DFT results

protactinium titanium iodide (PaTiI6) (No. 162) / r2SCAN+U+rVV10 shifted to the HSE06 gap / refractive index extrapolated to infinite wavelength: 2.12 / ion-clamped dielectric constant: 4.50 / refractive index n (λ = 589 nm): 2.38 / optical birefringence (λ → ∞): 0.176 / double refraction for 589 nm light: 0.634 / direct absorption edge (α = 1 μm⁻¹): 2.12 eV
rubidium bismuth plutonium selenide (Rb4BiPu3Se8) (No. 166) / r2SCAN+rVV10 shifted to the HSE06 gap / refractive index extrapolated to infinite wavelength: 2.31 / ion-clamped dielectric constant: 5.33 / refractive index n (λ = 589 nm): 2.46 / optical birefringence (λ → ∞): 0.212 / double refraction for 589 nm light: 0.304 / direct absorption edge (α = 1 μm⁻¹): 2.57 eV
strontium vanadium oxide (SrV3O8) (No. 12) / r2SCAN+U shifted to the HSE06 gap / refractive index extrapolated to infinite wavelength: 2.06 / ion-clamped dielectric constant: 4.23 / refractive index n (λ = 589 nm): 2.13 / optical birefringence (λ → ∞): 0.062 / double refraction for 589 nm light: 0.087 / direct absorption edge (α = 1 μm⁻¹): 2.75 eV
BaBrN3 (No. 11) / r2SCAN shifted to the HSE06 gap / refractive index extrapolated to infinite wavelength: 1.89 / ion-clamped dielectric constant: 3.58 / refractive index n (λ = 589 nm): 1.94 / optical birefringence (λ → ∞): 0.523 / double refraction for 589 nm light: 0.578 / reciprocal dispersive power: 28
O6PoPtSr (No. 149) / r2SCAN shifted to the HSE06 gap / refractive index extrapolated to infinite wavelength: 2.28 / ion-clamped dielectric constant: 5.19 / refractive index n (λ = 589 nm): 2.52 / optical birefringence (λ → ∞): 0.366 / double refraction for 589 nm light: 0.594 / direct absorption edge (α = 1 μm⁻¹): 2.72 eV
bismuth iron fluoride (BiFeF6) (No. 148) / r2SCAN+U shifted to the HSE06 gap / refractive index extrapolated to infinite wavelength: 1.65 / ion-clamped dielectric constant: 2.72 / refractive index n (λ = 589 nm): 1.68 / optical birefringence (λ → ∞): 0.017 / double refraction for 589 nm light: 0.019 / reciprocal dispersive power: 29
cesium lead neptunium sulfide (Cs2PbNpS4) (No. 10) / r2SCAN+rVV10 shifted to the HSE06 gap / refractive index extrapolated to infinite wavelength: 2.36 / ion-clamped dielectric constant: 5.55 / refractive index n (λ = 589 nm): 2.59 / optical birefringence (λ → ∞): 0.212 / double refraction for 589 nm light: 0.355 / direct absorption edge (α = 1 μm⁻¹): 2.01 eV
H2MgO10P2V2 (No. 2) / r2SCAN+U shifted to the HSE06 gap / refractive index extrapolated to infinite wavelength: 1.73 / ion-clamped dielectric constant: 2.99 / refractive index n (λ = 589 nm): 1.76 / optical birefringence (λ → ∞): 0.089 / double refraction for 589 nm light: 0.097 / reciprocal dispersive power: 40